Within DFT-HSE06, La on Al's site next to Zn on Al's site in alpha-Al2O3 [R-3c] (remark: La_Al–Zn_Al(+3) may not be converged; the host may rearrange around La_Al–Zn_Al(+3); another spin is within 0.1 eV) is found to have a defect magnetic moment μ in the q = +3 state of 4 Bohr magnetons.
A (101)-oriented surface of BaLaCuS3 [Pnma] (terminated by S over S, from the bulk band edges) was studied in DFT-r2SCAN, where its EA equals 3.78 eV.
A (101)-oriented surface of MnIr4 [I4/m] (terminated by Mn over Ir) was studied in DFT-r2SCAN, where its vacuum work function equals 4.19 eV.
Within DFT-r2SCAN, a (10-10)-oriented surface of Sc3IrGa5 [P-62m] (terminated by Sc over Ga) is found to have an azimuthally averaged tensile surface stress of 1.3 N/m.
Within DFT-r2SCAN, a neutral Ta-site vacancy (V_Ta) in GdTa7O19 [P-6c2] (Ta-rich growth conditions, 12l position at fractional coordinates 0.03, 0.33, 0.16) is found to have a formation energy of 15.46 eV.
Within DFT-r2SCAN, a neutral Nd-site vacancy (V_Nd) in NdNi2Al3 [P6/mmm] (neodymium-rich environment) is found to have a defect formation energy (no ionic relaxation) of 4.91 eV and a change in net magnetisation with 4f moments omitted of 0.0 Bohr magnetons.
Within DFT-HSE06, an O-site vacancy next to a Hf-site vacancy (V_O–V_Hf) in hafnon (HfSiO4) (remark: v_Hf(-4) may not be converged) is found to have an E_bind ((V_Hf–V_O) (q = -2) formed from V_Hf (q = -4) + V_O (q = +2), positive means attraction) of 3.79 eV and an E_bind ((V_Hf–V_O) (q = -3) formed from V_Hf (q = -4) + V_O (q = +1), positive means attraction) of 2.65 eV.
A (10-1)-oriented surface of BaIn2P2 [P2_1/m] (terminated by In over 2 P, from the bulk band edges) was studied in DFT-HSE06, where its ionization potential (IP) equals 3.77 eV.
Within r2SCAN+rVV10, β-GeS2 [P21/c] is found to have an energy above the convex hull of 8 meV atom⁻¹, a cohesive energy per atom of 3.80 eV atom⁻¹ and a D_calc of 2.93 g/cm^3. Experimentally, GeS2 (P21/c) has a density of 2.89 g/cm³ (high-temperature form, single crystal, measured density). Experimentally, GeS2 (phase not stated) has a cohesive energy of 3.63 eV per atom (heats of formation).
Within DFT-HSE06, a substitutionally disordered alloy of In0.5Fe1.5O3 [R-3c] is found to have a calculated band-gap energy of 3.42 eV.
N on the O site (N_O) in coesite (SiO2) (8f (0.21, 0.46, 0.98), growth conditions giving the lowest defect formation energy) was studied in r2SCAN with HSE06 band edges, where its E_form (E_F at midgap) equals 2.26 eV.
A (10-11)-oriented surface of BaAlSiH [P3m1] (terminated by H over Al and, on the other side, terminated by Si over Ba) was studied in DFT-r2SCAN, where its avg. surface energy γ_s equals 1.08 J/m2 and its mean direction-averaged surface stress (tensile positive) equals 0.5 N/m.
B diffusing interstitially in cuprite Cu2O (charge state +1) was studied in DFT-r2SCAN (remark: The r2SCAN search in the smaller supercell gave a path whose top lies 0.4 eV above this path's highest saddle in that same cell; At the lowest form or the saddle a carrier is only weakly bound, and spreads over much of the supercell; The lowest form's or the saddle's largest moves, in the smaller cell and then in HSE06, add up to over 0.8 Å, so HSE06's value is less sure), where its energy barrier for three-dimensional migration equals 1.25 eV.
F on the Se site (F_Se) in ordered Mg0.25Cd0.5Zn0.25Se [I-4] was studied in DFT-HSE06, where its (+/-) charge transition level above the VBM equals 1.96 eV and its (+/-) charge transition level below the CBM equals 0.26 eV.
A (001)-oriented surface of HfZr2N [Cmc2_1] (terminated by Zr over HfZr) was studied in DFT-r2SCAN, where its vacuum work function equals 4.40 eV.
Within r2SCAN+rVV10 with HSE06 band edges, Se on As's site in As2Se3 [C2/m] (site 4i at 0.12 0 0.43) is found to have a ZPL energy for electron capture by the +1 charge state of 0.66 eV, a relaxation energy for electron capture in charge state +1 of 0.52 eV, a mean phonon energy E_ph for capture of an electron by the +1 charge state of 12 meV, a lower bound on the Huang–Rhys factor S for electron capture in charge state +1 of 44.6 and a classical ΔE_b for nonradiative electron capture at charge +1 of 0.01 eV.
Within r2SCAN with HSE06 band edges, Mg on the Al site (Mg_Al) in half-Heusler LiAlGe is found to have a (0/-) charge transition level above the VBM of 0.02 eV and a (0/-) charge transition level below the CBM of 0.40 eV.
Within DFT-r2SCAN, a dilute S impurity in WC-type WN (remark: it replaces N; with a chemical potential of -0.94 eV for the replaced atom) is found to have a dissolution energy from the elemental solute of 0.99 eV.
Within DFT-r2SCAN, a (20-1)-oriented surface of CoRh2Se4 [C2/m] (terminated by Se over Rh, Se and Co) is found to have a local moment on the cobalt atoms nearest the surface of 2.13 Bohr magnetons.
Li on the Mg site (Li_Mg) in Mg6SnO8 [Fm-3m] (Δμ at the growth limit of lowest defect ΔH_f) was studied in r2SCAN with HSE06 band edges (remark: further charges may be stable; The perfect crystal gains by a distortion that a defect or a carrier set off in another calculation, so it is probably unstable at 0 K, and these numbers are for the undistorted form), where its E_f(q = +1, E_F = E_VBM) equals 2.38 eV, its E_f(q = 0, E_F = E_VBM) equals 1.42 eV and its E_f(q = -1, E_F = E_VBM) equals 2.76 eV.
Within DFT-r2SCAN, a substitutionally disordered alloy of Mo0.238W0.762Si2 [I4/mmm] is found to have an E_mix of -0.7 meV atom⁻¹, an alloy interaction parameter of -0.012 eV per shared site, a D_calc of 9.05 g/cm^3 and a relative volume deviation from Vegard's law of 0.0 %.
Within r2SCAN with HSE06 band edges, P on N's site in beta-Si3N4 [P63/m] (site 6h at 0.33 0.3 0.25, in the growth that favours it most) (remark: further charges may be stable) is found to have an E_f(q = -2, E_F = E_VBM) of 13.28 eV.
Within DFT-r2SCAN, the (100) surface of RbF·H2O [Pnma] (ending in Rb over F) is found to have a displacement of surface rubidium atoms away from the middle of the slab of -0.31 Å.
A H interstitial defect (H_i) in ordered ZnSe0.25S0.75 [R3m] (Δμ at the growth limit of lowest defect ΔH_f) was studied in r2SCAN with HSE06 band edges, where its E_form (E_F at midgap) equals 2.18 eV.